Calculated properties

h-BN (P63/mmc), vacancy of N next to interstitial H, at the measured lattice, charge +1, spin 1/2, about Cs symmetry, nucleus: B with 3 N at 1.42 to 1.45 Å, 2.5 Å from the atom with the most spin by HSE06 (remark: this charge is never the stable one; in a test radical the isotropic part was over 25% off the all-electron value) → a$_{iso}$(¹¹B) 24.1 MHz, A$_{dip}$(¹¹B) (A∥ = A$_{iso}$ + 2A_dip) 1.58 MHz